Computed values

With r2SCAN+rVV10, we obtain for KSbS3 (space group Amm2, #38) a volume per atom of 30 A^3/atom.

With DFT-r2SCAN, we obtain for ScRu2In (space group Fm-3m) a volume per atom of 16 A^3/atom.

With DFT-r2SCAN, we obtain for ordered Rb0.6Na0.4YO2 (space group P-1, #2) a volume per atom of 16 A^3/atom.

With DFT-HSE06, we obtain for CsAgRe2O8 (cesium silver rhenium oxide) (space group P-3m1, #164) a volume per atom of 23 A^3/atom.

With r2SCAN+U, we obtain for lithium cobalt orthosilicate (Li2CoSiO4) (space group Pc, #7) a volume per atom of 10 A^3/atom.

With r2SCAN+U, we obtain for Rb2VCl4F (space group P4/mmm) a volume per atom of 28 A^3/atom.

Calculations on CsCr2Cl3F3 (space group P-1, #2) with r2SCAN+U+rVV10 yield a volume per atom of 21 A^3/atom.

With r2SCAN+U, we obtain for Ni6Pa2O11 (nickel protactinium oxide) (space group I4/mmm, #139) a volume per atom of 13 A^3/atom.

With DFT-r2SCAN, we obtain for YPS (space group P4/nmm, #129) a volume per atom of 19 A^3/atom.

Calculations on Al3BO6 (space group Pmn21) with DFT-r2SCAN yield a volume per atom of 8 A^3/atom.

Calculations on Ni2PdBr6 (nickel palladium bromide) (space group C2/m, #12) with r2SCAN+rVV10 yield a volume per atom of 24 A^3/atom.

With r2SCAN+D3, we obtain for LuBi2Se4Cl (space group C2/m, #12) a volume per atom of 27 A^3/atom.